First-principles data

DFT-PBEsol run on Ga6Te3SeS2, free-standing 2D crystal (remark: doubtful: the cell and its end members may not have kept one structure) finished: mixing energy relative to isostructural Ga2TeSe and Ga2TeS sheets = -1.603 meV/atom